{"formula": "tetragonal AgSb3Te4", "sg": "No. 139", "xc": "r²SCAN+rVV10", "stiffness coefficient c11 [GPa]": 128, "stiffness coefficient c12 [GPa]": 22.8, "stiffness coefficient c13 [GPa]": 20.2, "stiffness coefficient c33 [GPa]": 133, "stiffness coefficient c44 [GPa]": 8.3, "stiffness coefficient c66 [GPa]": 6.9}
{"formula": "Pt2CuZn6", "sg": "C2/m", "xc": "r2SCAN", "stiffness coefficient c11 [GPa]": 204, "stiffness coefficient c12 [GPa]": 131, "stiffness coefficient c13 [GPa]": 102, "stiffness coefficient c22 [GPa]": 171, "stiffness coefficient c23 [GPa]": 134, "stiffness coefficient c33 [GPa]": 201}
{"formula": "orthorhombic TiCoSn", "sg": "No. 62", "xc": "r2SCAN", "stiffness coefficient c44 [GPa]": 59.6, "stiffness coefficient c55 [GPa]": 76.2, "stiffness coefficient c66 [GPa]": 56.6}
{"formula": "orthorhombic Ba3InGaGe2", "sg": "No. 44", "xc": "r2SCAN", "stiffness coefficient c11 [GPa]": 80.1, "stiffness coefficient c12 [GPa]": 15.3, "stiffness coefficient c13 [GPa]": 18.1, "stiffness coefficient c22 [GPa]": 63.3, "stiffness coefficient c23 [GPa]": 22.1, "stiffness coefficient c33 [GPa]": 64.0}
{"formula": "Ca2Rh4PtB4", "sg": "Fmmm", "xc": "r2SCAN", "stiffness coefficient c44 [GPa]": 83.4, "stiffness coefficient c55 [GPa]": 90.1, "stiffness coefficient c66 [GPa]": 72.9}
{"formula": "orthorhombic BaGdFe2O5", "sg": "No. 51", "xc": "r²SCAN+U", "stiffness coefficient c11 [GPa]": 234, "stiffness coefficient c12 [GPa]": 158, "stiffness coefficient c13 [GPa]": 69.0, "stiffness coefficient c22 [GPa]": 256, "stiffness coefficient c23 [GPa]": 71.6, "stiffness coefficient c33 [GPa]": 198}
{"formula": "tetragonal CrTi4N5", "sg": "No. 139", "xc": "r2SCAN", "stiffness coefficient c11 [GPa]": 546, "stiffness coefficient c12 [GPa]": 185, "stiffness coefficient c13 [GPa]": 125, "stiffness coefficient c33 [GPa]": 624, "stiffness coefficient c44 [GPa]": 170, "stiffness coefficient c66 [GPa]": 230}
{"formula": "orthorhombic MgInSn3", "sg": "No. 40", "xc": "r2SCAN", "stiffness coefficient c44 [GPa]": 12.4, "stiffness coefficient c55 [GPa]": 4.6, "stiffness coefficient c66 [GPa]": 12.8}
{"formula": "tetragonal MgZr2Ga2", "sg": "No. 127", "xc": "r2SCAN", "stiffness coefficient c11 [GPa]": 177, "stiffness coefficient c12 [GPa]": 47.4, "stiffness coefficient c13 [GPa]": 88.5, "stiffness coefficient c33 [GPa]": 141, "stiffness coefficient c44 [GPa]": 108, "stiffness coefficient c66 [GPa]": 92.2}
{"formula": "orthorhombic Ca2MnAlSe5", "sg": "No. 36", "xc": "r2SCAN", "stiffness coefficient c11 [GPa]": 102, "stiffness coefficient c12 [GPa]": 29.2, "stiffness coefficient c13 [GPa]": 25.2, "stiffness coefficient c22 [GPa]": 53.9, "stiffness coefficient c23 [GPa]": 40.2, "stiffness coefficient c33 [GPa]": 58.5}
{"formula": "orthorhombic CsVOF3", "sg": "No. 55", "xc": "r²SCAN+U", "stiffness coefficient c44 [GPa]": 16.4, "stiffness coefficient c55 [GPa]": 16.0, "stiffness coefficient c66 [GPa]": 13.2}
{"formula": "tetragonal Ti2ZnIn", "sg": "No. 123", "xc": "r2SCAN", "stiffness coefficient c11 [GPa]": 216, "stiffness coefficient c12 [GPa]": 42.3, "stiffness coefficient c13 [GPa]": 68.7, "stiffness coefficient c33 [GPa]": 168, "stiffness coefficient c44 [GPa]": 85.4, "stiffness coefficient c66 [GPa]": 40.9}